Hf3Re2Tl in P4/mmm by r2SCAN -> unscreened plasma energy of free electrons 3.34 eV, least unscreened plasma energy over polarisations 2.19 eV, lowest plasmon 19.42 eV, sunlight absorbed by an opaque piece 48 %, daylight through a 10 nm film 16 %, width of hyperbolic range 0.07 eV